Calculated properties

r²SCAN+rVV10 predicts that the P63/mcm Ti5Si3(10-10)/Fm-3m YSb(100) interface has an ideal work of separation (W_sep) of 2.28 J m-2, a minimum interfacial distance of 2.66 angstrom and a Φ(Ti5Si3) − Φ(YSb) of -0.460 eV.